With PBEsol, we obtain for Ga4AlBP6 in P3m1 a reciprocal of the direction-averaged inverse hole effective mass of 0.244 m₀, a GH of 54.87 GPa, a Young's modulus E in the Hill approximation of 137.3 GPa, a C11 of 165.9 GPa and a C12 of 55.12 GPa.

Calculations on rocksaline MgMoN2 (+3% biaxial strain in the (0001) plane, other dimensions held) with r2SCAN yield a reciprocal of the direction-averaged inverse hole effective mass of 0.399 m₀.

Calculations on MgCd2ZnTe4 in Pmm2 with vdW-DF3-opt2 yield a reciprocal of the direction-averaged inverse hole effective mass of 0.210 m₀.

With PBEsol, we obtain for trigonal ordered Ga0.75Al0.25P0.25As0.75 in P3m1, No. 156 (-1% biaxial strain in the (10-10) plane) a reciprocal of the direction-averaged inverse hole effective mass of 0.171 m₀, an E_strained − E_unstrained of 2.350 meV per atom and an average in-plane stress (σxx + σyy)/2 (tensile > 0) of -1.621 GPa.

Calculations on triclinic C18H4I4N4S4 in P-1, No. 2 (at 6 GPa) with r2SCAN+rVV10 yield a reciprocal of the direction-averaged inverse hole effective mass of 1.011 m₀.

Calculations on cubic Pb2AlNbO6 in Fm-3m, No. 225 with MS0 yield a reciprocal of the direction-averaged inverse hole effective mass of 0.433 m₀.

With r2SCAN, we obtain for orthorhombic PbZn3SeTe3 in Amm2, No. 38 a reciprocal of the direction-averaged inverse hole effective mass of 0.484 m₀.

With GLLB-SC, we obtain for monoclinic Al2SSe2 in Cc, No. 9 (+1% uniaxial strain along [001], other dimensions held) a reciprocal of the direction-averaged inverse hole effective mass of 1.836 m₀.

With PBEsol, we obtain for monoclinic ordered Cd0.2Zn0.8Se0.6Te0.4 in Cm, No. 8 (+1.6% biaxial strain in the (001) plane) (remark: doubtful) a reciprocal of the direction-averaged inverse hole effective mass of 0.186 m₀.

Calculations on rhombohedral GeCl3 in R-3, No. 148 with rev-vdW-DF2 (remark: doubtful) yield a reciprocal of the direction-averaged inverse hole effective mass of 2.369 m₀.

With r2SCAN, we obtain for monoclinic SrTi3O7 in P21/m, No. 11 (+2% uniaxial strain along [100], other dimensions held) a reciprocal of the direction-averaged inverse hole effective mass of 2.447 m₀, an E_strained − E_unstrained of 2.760 meV per atom and a uniaxial tensile stress (negative in compression) of 3.938 GPa.

With LDA, we obtain for orthorhombic ordered W0.75Mo0.25S2 in Imm2, No. 44 (-1% biaxial strain in the (010) plane) a reciprocal of the direction-averaged inverse hole effective mass of 0.732 m₀.

With r2SCAN, we obtain for monoclinic Ag2GeS3 in Cc, No. 9 (+3% biaxial strain in the (001) plane, other dimensions held) (remark: doubtful) a reciprocal of the direction-averaged inverse hole effective mass of 0.590 m₀.

With r2SCAN+rVV10, we obtain for MoSe2 in P-6m2 (at 4 GPa) a reciprocal of the direction-averaged inverse hole effective mass of 0.887 m₀. In experiments on MoSe2 (phase not stated), the hole mass is 0.75 m_e (monolayer, spin-resolved, heavier of two spin-split valence bands).

Calculations on Mg3Zn3S2Se4 in P3m1 with r2SCAN yield a reciprocal of the direction-averaged inverse hole effective mass of 0.466 m₀.

Calculations on monoclinic C4H21NO6 in P21/m, No. 11 (at 2 GPa) with rVV10 (remark: doubtful: two programs disagree under rVV10) yield a reciprocal of the direction-averaged inverse hole effective mass of 3.675 m₀.

Calculations on monoclinic C2H9N11O8 in C2/c, No. 15 with r2SCAN+rVV10 yield a reciprocal of the direction-averaged inverse hole effective mass of 6.384 m₀.

Calculations on YScCu2O2Se2 in P4mm with WC yield a reciprocal of the direction-averaged inverse hole effective mass of 0.518 m₀.

With rVV10, we obtain for orthorhombic C3H20N4S10 in Fmm2, No. 42 (remark: doubtful) a reciprocal of the direction-averaged inverse hole effective mass of 4.343 m₀.

With r2SCAN+D3(BJ), we obtain for triclinic C14H4S12 in P-1, No. 2 (+2% uniaxial strain along [010]) a reciprocal of the direction-averaged inverse hole effective mass of 1.702 m₀, an E_strained − E_unstrained of 0.374 meV per atom and a uniaxial tensile stress (negative in compression) of 0.344 GPa.

With r2SCAN+D3(BJ), we obtain for rhombohedral ordered In0.75Ga0.25Se0.75S0.25 in R3m, No. 160 a reciprocal of the direction-averaged inverse hole effective mass of 0.267 m₀.

With rVV10, we obtain for monoclinic C8H8I4 in P21/c, No. 14 (on the lattice of C8H8Br4) a reciprocal of the direction-averaged inverse hole effective mass of 0.984 m₀.

With vdW-DF-cx, we obtain for tetragonal LaYLu2O6 in P4/mmm, No. 123 a reciprocal of the direction-averaged inverse hole effective mass of 0.799 m₀.

Calculations on cubic ordered SrZr0.5Hf0.5O3 in Fm-3m, No. 225 (on the lattice of Sr2ZrTiO6) with HISS (remark: doubtful) yield a reciprocal of the direction-averaged inverse hole effective mass of 1.141 m₀.